{"compound": "ordered GaP0.5Sb0.5", "space_group": "P3m1", "system": "keeping the Ga2AsSb lattice", "method": "PET-OMat-S (machine-learned potential)", "lowest optical phonon frequency at Γ (imaginary shown as negative) [1/cm]": 54.69}
{"compound": "Al2NP", "space_group": "P3m1", "method": "DFT (PBEsol)", "lowest optical phonon frequency at Γ (imaginary shown as negative) [1/cm]": 142.1}
{"compound": "NbLaBa2O6", "space_group": "C2/m", "system": "ε_biax = -2.4% in the (001) plane", "method": "DFT (r2SCAN)", "lowest optical phonon frequency at Γ (imaginary shown as negative) [1/cm]": 88.28}
{"compound": "CdTl2GeTe4", "space_group": "I-42m", "system": "uniaxially strained by -2% along [001]", "method": "DFT (PBE)", "lowest optical phonon frequency at Γ (imaginary shown as negative) [1/cm]": 19.20}
{"compound": "ZrPtSi", "space_group": "Pnma", "system": "+3% biaxial strain in the (001) plane, other dimensions held", "method": "MACE-MPA-0 (machine-learned potential)", "lowest optical phonon frequency at Γ (imaginary shown as negative) [1/cm]": 60.96}
{"compound": "Ba4TiSnO8", "space_group": "C2/m", "method": "rigid-ion Morse (force field)", "lowest optical phonon frequency at Γ (imaginary shown as negative) [1/cm]": 90.74}
{"compound": "AuYO2", "space_group": "P63/mmc", "system": "under biaxial strain of +3% in the (0001) plane, other dimensions fixed", "method": "DFT (PBE)", "lowest optical phonon frequency at Γ (imaginary shown as negative) [1/cm]": 35.59, "⟨ε_∞⟩": 5.197, "isotropically averaged refractive index n(λ → ∞)": 2.280}
{"compound": "MnKH3", "space_group": "Pm-3m", "method": "DFT (LDA)", "lowest optical phonon frequency at Γ (imaginary shown as negative) [1/cm]": 201.9}
{"compound": "Cs2SeBr6", "space_group": "Fm-3m", "method": "DFT (PBEsol)", "lowest optical phonon frequency at Γ (imaginary shown as negative) [1/cm]": 38.60, "⟨ε_∞⟩": 4.511, "isotropically averaged refractive index n(λ → ∞)": 2.124, "extraordinary minus ordinary refractive index": 0.000}
{"compound": "NiCuAl4", "space_group": "P4/mmm", "method": "SevenNet-l3i5 (machine-learned potential)", "lowest optical phonon frequency at Γ (imaginary shown as negative) [1/cm]": 62.53}
{"compound": "delta-WC", "system": "ε_biax = -1% in the (0001) plane", "method": "DFT (PBE)", "lowest optical phonon frequency at Γ (imaginary shown as negative) [1/cm]": 575.5}
{"compound": "MoAs", "space_group": "I41md", "system": "keeping the TaAs lattice", "method": "rev-vdW-DF2", "lowest optical phonon frequency at Γ (imaginary shown as negative) [1/cm]": 111.0}